* m-HfO$_{2}$(-111) bearing 2.3 nm⁻² terminal and 2.3 nm⁻² bridging OH, then dosed with 0.8 nm⁻² HF, recoil ejection of F from the surface, fluorine at a depth of 0.16 Å from the slab's highest atom, attached through 1 F–Hf bond, recoiling perpendicularly outward, 0 K, 1.31 nm² cell: r2SCAN pre-recoil F–Hf bond distance between the kicked species and the surface 1.95 Å, Bader charge on the kicked F atom before the kick -0.73 e, mean partial charge from Bader analysis on the hafnium attached to it before momentum transfer 2.69 e